First-principles data

With r2SCAN, we obtain for a neutral F(i) center in RbLiSiF6 [P312] (27-site supercell) a net spin moment of the cell of 1 μB and a largest spin moment on one atom of 0.866 μB. With PBEsol+D3(BJ), we obtain for Hg substituting for In (4-fold site) in In3AlSe6 [Cm] (1 in 12) (remark: doubtful: the moment doesn't fit the electron count, so bands are partly filled on this k-mesh) a net spin moment of the cell of 0.815 μB and a largest spin moment on one atom of 0.113 μB. With PBEsol, we obtain for a neutral O vacancy (site 2 of 3) in K2TaNbO6 [Imm2] (30-atom cell) (remark: doubtful: the moment doesn't fit the electron count, so bands are partly filled on this k-mesh) a net spin moment of the cell of 0.865 μB and a largest spin moment on one atom of 0.098 μB. With r²SCAN+rVV10, we obtain for a Cl(C) center in 3R graphite (C) (1-in-50 replacement) (remark: doubtful: the moment doesn't fit the electron count, so bands are partly filled on this k-mesh) a net spin moment of the cell of 0.556 μB and a largest spin moment on one atom of 0.045 μB. With PBEsol, we obtain for a Br(C) center in Sc4C3 [I-43d] (1-in-12 replacement) (remark: doubtful: the moment doesn't fit the electron count, so bands are partly filled on this k-mesh) a net spin moment of the cell of 0.897 μB and a largest spin moment on one atom of 0.055 μB. With PBEsol, we obtain for vanadium at the titanium position in CsNaTiO3 [Cmcm] (1-in-8 replacement) a net spin moment of the cell of 1 μB and a largest spin moment on one atom of 0.709 μB. With r²SCAN+rVV10, we obtain for a neutral V(Li) center (4-fold site) in Li2SO4 [Cmcm] (42-site supercell) (remark: doubtful: the moment doesn't fit the electron count, so bands are partly filled on this k-mesh) a net spin moment of the cell of 0.769 μB and a largest spin moment on one atom of 0.058 μB. With r²SCAN+D3(BJ)-ATM, we obtain for an In(Ti) center (site 2 of 2) in Sr2Ti3O8 [C2/m] (1-in-6 replacement) a net spin moment of the cell of 1 μB and a largest spin moment on one atom of 0.472 μB. With optPBE-vdW, we obtain for a Li(Si) center in SiO2 [I-42d] (doped with 25% lithium) a net spin moment of the cell of 3 μB and a largest spin moment on one atom of 0.589 μB. Calculations on a Bi(Te) center in CsTe [Pbam] (1-in-16 replacement) with PBEsol yield a net spin moment of the cell of 0.986 μB and a largest spin moment on one atom of 0.244 μB. Calculations on a neutral Y(i) center in BaY2O4 [Fd-3m] (28-site supercell) with r²SCAN+D3(BJ) (remark: doubtful) yield a net spin moment of the cell of 0.963 μB. Calculations on a neutral Ar interstitial in MoF5 [C2/c] (36-atom cell) with LDA yield a net spin moment of the cell of 6 μB and a largest spin moment on one atom of 1.403 μB. With r2SCAN, we obtain for an Ag(Cd) center (next to 1 S and 3 Te) in ordered Mg0.5Cd0.5S0.5Te0.5 [R3m] (1-in-8 replacement) (remark: doubtful: the moment doesn't fit the electron count, so bands are partly filled on this k-mesh) a net spin moment of the cell of 0.556 μB and a largest spin moment on one atom of 0.101 μB. With r²SCAN+D3(BJ), we obtain for a P(Te) center (site 4 of 4) in ordered Hg0.125Zn0.875S0.5Te0.5 [P3m1] (1-in-12 replacement) (remark: doubtful) a net spin moment of the cell of 0.092 μB and a largest spin moment on one atom of 0.025 μB. With Hartree-Fock, we obtain for Si substituting for O in rock-salt BaO [Fm-3m] (1 in 27) a net spin moment of the cell of 2 μB and a largest spin moment on one atom of 0.539 μB. Calculations on a Ca(In) center in wolframite InTaO4 (1-in-4 replacement) with r²SCAN+D3(BJ)-ATM yield a net spin moment of the cell of 1 μB and a largest spin moment on one atom of 0.137 μB.